Computed values

- (100) CrMoW surface [P4/nmm], 4.6 Å film: DFT-HSE06 (remark: doubtful: it includes the strain energy of another functional's geometry) E_surf 3.95 J/m²
- GaNi4Zr2Sb [C2/m]: r2SCAN+rVV10 DOS within ~0.4 eV of EF 0.501 states/eV per atom
- Li2HOCl [P4mm], neutral H vacancy, 40-atom cell, from the pure elements: PET-OMat-S (machine-learned potential) (remark: doubtful: it includes the strain energy of another functional's geometry) formation energy 2.67 eV
- B11 TiAu [P4/nmm]: r2SCAN+SOC DOS within ~0.2 eV of EF 0.509 states/eV per atom, mean carrier speed at the Fermi energy 4.314 10⁵ m/s
- AuZnRbTe2 [Cmme]: DFT-PBEsol (remark: doubtful) electron effective mass m* 0.28 mₑ
- BaB2VO6 [R-3], Al substituting for B, 1 in 8: DFT-PBEsol DOS within ~0.4 eV of EF 0.312 states/eV per atom, electron spin polarization in an energy window around EF 98.33 %, net μ_spin per cell 4 Bohr magnetons, maximum local spin moment 1.117 Bohr magnetons
- WO3 [P63/mcm], P(O) center (next to 1 W), 1 in 18: DFT-PBEsol (remark: doubtful: the cell isn't fully relaxed) substitution energy 5.78 eV
- NiAs-type SnIr: r2SCAN+rVV10 (remark: doubtful: it includes the strain energy of another functional's geometry) E_f -0.28 eV/atom